Computed values

| Compound | Symmetry | System | Theory | Minimum optical phonon frequency ω_min at the Γ point (imaginary modes negative) [1/cm] |
|---|---|---|---|---|
| V3C4 | Immm | on the lattice of V3B4 | PET-OMAD-S (machine-learned potential) | -74.76 |
| VMo2S3Se3 | P3m1 | - | rVV10 | 22.62 |